DFT results

According to r2SCAN+rVV10, a shorted capacitor of polar (Pca21) ZrO2 (001) between N-ended TiN(111) electrodes (8 cation planes thick, rock-salt TiN strained to fit the film, abrupt single-domain model, polarization counted from cubic fluorite, at the interface that the polarization points toward) (remark: not checked against measurements; an electrode reconstructed; the film reconstructed here) has an areal density of Zr(film)–Ti(electrode) contacts of 22.5 per nm², a minimum d(Zr–Ti) across the interface (film Zr, electrode Ti) of 3.14 angstrom and an average Zr(film)–Ti(electrode) contact distance of 3.52 angstrom.
According to r2SCAN+rVV10, the TiB₂/o-ZrO₂/TiB₂ stack in short circuit ((001)-oriented Pca2_1 film, B-terminated (0001) electrodes) (8 cation planes thick, AlB2-type TiB2 strained to fit the film, abrupt single-domain model, polarization counted from cubic fluorite, at the interface that the polarization points toward) (remark: not checked against measurements; the film reconstructed here) has an areal density of Zr(film)–Ti(electrode) contacts of 5.0 per nm², a minimum d(Zr–Ti) across the interface (film Zr, electrode Ti) of 3.56 angstrom and an average Zr(film)–Ti(electrode) contact distance of 3.75 angstrom.